With ωB97M-V without VV10//ωB97X-D3(BJ), we obtain for gaseous TaCl5(PH3) (name: pentachloro(phosphine)tantalum) (remark: not checked against measurements) an isotropic static electronic polarizability of 21.7 Å³. Calculations on gaseous InH(OMe) (name: hydrido(methoxo)indium) with ωB97M-V without VV10//ωB97X-D3(BJ) (remark: not checked against measurements) yield an isotropic static electronic polarizability of 9.50 Å³.